- Fe3Co4Ni2Ge3 (P-3m1): DFT-LDA near-Fermi-level density of states (DOS, window half-width ≈ 0.4 eV) 1.109 states/eV per atom, near-EF spin polarization -53.92 %, largest single-site spin moment (m_max) 2.689 Bohr magnetons
- Ru2CoAl3 (Pmmm): DFT-LDA (remark: doubtful) near-Fermi-level density of states (DOS, window half-width ≈ 0.4 eV) 0.635 states/eV per atom
- TiB (titanium monoboride) (Pnma): GGA-PBE near-Fermi-level density of states (DOS, window half-width ≈ 0.4 eV) 0.535 states/eV per atom
- Ta5W5N12 (P321): WC near-Fermi-level density of states (DOS, window half-width ≈ 0.4 eV) 0.354 states/eV per atom
- Nb3CN2 (C2/m), uniaxial strain ∥ [001]: +1.2%: GGA-PBE near-Fermi-level density of states (DOS, window half-width ≈ 0.4 eV) 0.394 states/eV per atom, energy relative to the unstrained structure 1.781 meV atom⁻¹, uniaxial normal stress (compression negative) 4.269 GPa
- δ-molybdenum mononitride (P63mc): revTPSS (remark: doubtful: the average over energy may be far from the value at the Fermi level itself, and can even change the other way) near-Fermi-level density of states (DOS, window half-width ≈ 0.4 eV) 0.401 states/eV per atom
- Hf5NbC2N4 (P-3m1): GGA-PBEsol near-Fermi-level density of states (DOS, window half-width ≈ 0.4 eV) 0.289 states/eV per atom
- CoNi3Si8 (Pm-3m): optB88-vdW (remark: doubtful) near-Fermi-level density of states (DOS, window half-width ≈ 0.4 eV) 0.169 states/eV per atom